Simulation summary

Compound & Space group & System & Functional & Remark & Result \\
\hline
tetragonal AgIn$_2$Sn$_2$ intermetallic & I4mm & point defect In$_{Ag}^{×}$, supercell of 25 atoms & PBEsol & - & density of states N(E) averaged over approximately E$_F$ ± 0.4 eV 0.485 states/eV per atom \\
orthorhombic Sr$_3$AsSb & Pmmn & (100)-oriented surface, thickness t = 4.7 Å & mBEEF & - & E$_{vac}$ − E$_{VBM}$ 3.0 eV \\
orthorhombic PdAu$_5$In$_2$ intermetallic & Pbam & - & HSE06 & - & density of states N(E) averaged over approximately E$_F$ ± 0.4 eV 0.298 states/eV per atom \\
IrB & Cmcm & (100) surface, 4.0 Å film & HSE06 & - & E$_{vac}$ − E$_F$ 5.1 eV \\
orthorhombic Hf$_2$ZrN (hafnium zirconium nitride) & Pnna & point defect Zr$_{i}^{×}$, 32-atom supercell, referenced to the pure elements & r²SCAN & - & formation energy 4.4 eV \\
tetragonal TiPtAuCu intermetallic & I$\bar{4}$m2 & point defect Cu$_{Ti}^{×}$, 32-atom supercell, referenced to the pure elements & SG4 & doubtful: it includes the strain energy of another functional's geometry & formation energy 1.2 eV \\
tetragonal WFeCo$_2$ intermetallic & P4/mmm & point defect Zn$_{Fe}$, 1 in every 8 substituted & PBEsol & - & density of states N(E) averaged over approximately E$_F$ ± 0.4 eV 0.901 states/eV per atom \\
trigonal Lu$_2$CAt$_2$ & P$\bar{3}$m1 & two-dimensional (2D) nanosheet, 3 monolayers & HSE06+D3 & - & calculated band gap 0.7 eV \\
La4RhPd & P4/mcc & (101) surface, 9.5 Å film & HSEsol & - & E$_{vac}$ − E$_F$ 2.8 eV \\
Ba4LiAg3Cu4As8 & I-42m & - & HSE06 & - & enthalpy of formation -0.6 eV/atom \\
trigonal SrLaIr$_2$Ga$_2$ intermetallic & P$\bar{3}$m1 & - & SCAN+rVV10 & - & density of states N(E) averaged over approximately E$_F$ ± 0.4 eV 0.557 states/eV per atom \\
cubic MgZrIrAl intermetallic & F$\bar{4}$3m & - & HSE06 & - & calculated band gap 1.4 eV \\
tetragonal ordered PbSe$_{0.5}$Te$_{0.5}$ & I4$_1$/amd & (100)-oriented surface, thickness t = 12.6 Å & PET-OMat-S (machine-learned potential) & - & surface energy σ 0.1 J/m^2 \\
CaCu2GeSe4 & I-42m & - & WC & - & calculated smallest direct gap 0.587 eV \\
monoclinic Ga$_3$AgPtPd$_3$La$_2$ & Cm & - & mBEEF & - & density of states N(E) averaged over approximately E$_F$ ± 0.4 eV 0.547 states/eV per atom \\
tetragonal Ca$_3$ScCu$_3$Au intermetallic & I4/mmm & - & SevenNet-0 (machine-learned potential) & - & enthalpy of formation -0.3 eV/atom \\
monoclinic MnAsS$_4$ & C2/m & two-dimensional (2D) nanosheet, 1-layer slab & r2SCAN+rVV10 & - & mean nearest-neighbour (NN) spacing 2.337 angstrom; distance between the outermost atomic planes 2.728 angstrom; cell parameter a 3.384 angstrom; lattice parameter b 5.928 angstrom \\
tetragonal BaRhIrSn$_2$ intermetallic & P4/nmm & - & OFR2 & - & density of states N(E) averaged over approximately E$_F$ ± 0.4 eV 0.677 states/eV per atom \\
Hf3Ir2RhAl3 & P-62m & - & MACE-MPA-0 (machine-learned potential) & - & elastic stiffness c44 98.42 GPa; ν$_{VRH}$ 0.364; longitudinal sound velocity v$_l$ (polycrystalline) 4.463 km/s; transverse wave speed c$_T$ in a polycrystalline solid 2.061 km/s; elastic Debye temperature θ$_D$ 268.6 K \\
monoclinic SrMg$_7$Al$_5$ intermetallic & Cm & - & HSE06 & - & density of states N(E) averaged over approximately E$_F$ ± 0.4 eV 0.341 states/eV per atom \\
rhombohedral SrMnF$_6$ (strontium manganese fluoride) & R$\bar{3}$m & - & r2SCAN+rVV10 & - & maximum atom-resolved spin moment 2.560 Bohr magnetons \\
Ti2Zn5Si & Pbam & (100) surface, 10.9 Å film & HSE06 & - & calculated band gap 0.0 eV \\
orthorhombic In$_3$AsSSe$_2$ & Pmn2$_1$ & point defect Ge$_{As}$, 1 in every 4 substituted & r²SCAN & - & cell parameter a 4.075 angstrom; lattice parameter b 16.65 angstrom; cell length c 6.045 angstrom; average distance from the dopant site to its 4 nearest neighbors 2.590 angstrom; lattice volume change on a per-atom basis 0.038 % \\
trigonal Ag$_2$SrSeTe & P3m1 & - & MS0 & doubtful: it includes the strain energy of another functional's geometry & enthalpy of formation -0.8 eV/atom \\